SnGe5 in P21/m, +1.5% biaxial strain in the (001) plane
functional: DFT-LDA
DOS near EF (about ±0.4 eV): 0.081 states/eV per atom

SnMo2S3Se3 in P3m1
functional: v2-sregTM
DOS near EF (about ±0.2 eV): 0.146 states/eV per atom

Hf₂C in P3̄m1
functional: r2SCAN+D3(BJ)-ATM
average volume per atom: 16.3 A^3/atom

Pb3TaHf2O9 in P-3m1
functional: MACE-MPA-0 (machine-learned potential)
ΔHf: -2.57 eV/atom

Nb4W3Mo2 in P-3m1
functional: LDA (VWN)
DOS near EF (about ±0.2 eV): 0.560 states/eV per atom

MnNiSeS₃ in Cm
functional: rev-vdW-DF2
DOS near EF (about ±0.2 eV): 0.476 states/eV per atom
DOS spin polarization near EF: -24.98 %
maximum site-projected spin moment: 2.483 μB

Ce2O3 in P-3m1
functional: HSE06 hybrid DFT
remark: doubtful: the run may have ended in a false, metastable or unconverged electronic or spin state
maximum site-projected spin moment: 0.964 μB

Mo₃Cr₅ in P4/mmm
functional: r2SCAN meta-GGA
DOS near EF (about ±0.2 eV): 0.601 states/eV per atom

Mg₂CdZn₂Se₅ in I4̄m2, +1.2% uniaxial strain parallel to [100]
functional: DFT (PBEsol)
hole conductivity effective mass (directional harmonic mean): 0.338 m0
strain-induced change in total energy: 0.562 meV per atom
uniaxial stress (tension positive): 0.654 GPa

C₃₄H₂₀F₄O₂ in P1̄, 3 GPa
functional: PBEsol+D3(BJ)
remark: doubtful
average electron effective mass: 1.89 m0

NaBaCdSb in F4̄3m
functional: DFT (PBEsol)
remark: without LO-TO splitting
top zone-centre optical mode: 126 cm-1

Pt₃NiTe₈ in R3̄m, fixed Pt₃NiSe₈ cell
functional: PBEsol+DMFT
largest long-lived d-shell local moment in the paramagnetic state: 0.077 μB
max. instantaneous d moment: 0.992 μB
mass enhancement m*/m: 1.038